Simulation summary

| compound | system | theory | result |
|---|---|---|---|
| product complex of the vapor-phase ligand redistribution AlF₃ + Al(CH₃)₃ → Al(CH₃)F₂ + Al(CH₃)₂F | 2S+1 = 1 | ωB97X-D3(BJ) | d(Al–F) for the bond formed by the reaction 1.85 Å; Mayer bond order for the aluminum–fluorine bond established in the course of the reaction 0.54 |
| reactant adduct in the vapor-phase ligand-exchange step NbF₅ + AlH(CH₃)₂ → NbHF₄ + Al(CH₃)₂F | 2S+1 = 1 | ωB97X-D3(BJ) | d(Al–F) for the bond formed by the reaction 1.79 Å; Mayer bond order for the aluminum–fluorine bond established in the course of the reaction 0.60 |
| gaseous AlFBr2⁺ | doublet, cation of: dibromofluoroaluminium | ωB97X-D3(BJ) | Al–F interatomic distance 1.606 Å; centre-to-ligand Al–Br distance 2.255 Å; angle subtended at Al by two Br atoms 83 °; Br-Al-F bond angle 139 ° |
| abstraction reaction AlF₃ + CH₃ → AlF₂ + CH₃F in the gas phase | - | ωB97X-D3(BJ) | d(Al-F) for the reacting bond of reactant 1 1.64 Å; Al–F Mayer bond order in the first reactant (reacting bond) 1.15; Hirshfeld partial charge on the Al atom of the first reactant 0.86 e |